We ran r2SCAN on the (110) surface of MnPdGa2 [P4/mmm] (3.9 Å film) and found that its net magnetization is 0.87 μB per atom.

We ran PBEsol on orthorhombic Rh$_{3}$Co$_{4}$Ti [Pmm2] and found that its net magnetization is 0.56 μB per atom.

When tetragonal MnCu$_{2}$Ni [P4/mmm] is calculated with r2SCAN, the net magnetization is 1.20 μB per atom.

We ran r2SCAN on the (1 0 0) facet of orthorhombic Zr$_{3}$Fe [Cmcm] (8.1 Å film) and found that its net magnetization is 0.31 μB per atom.

When CoNi4 [R-3m] is calculated with PBEsol, the net magnetization is 0.82 μB per atom.

When the (1 1 0) facet of tetragonal CoPt$_{2}$Pd$_{2}$ [I4/mmm] (3.8 Å film) is calculated with HSE06, the net magnetization is 0.78 μB per atom.

When the (0 1 0) facet of monoclinic Fe$_{3}$Si$_{4}$ [C2/m] (3.6 Å film) is calculated with LDA+SOC, the net magnetization is 0.83 μB per atom.

When tetragonal Ta$_{5}$VPt$_{2}$ [P$\bar{4}$m2] is calculated with AM05, the net magnetization is 0.04 μB per atom.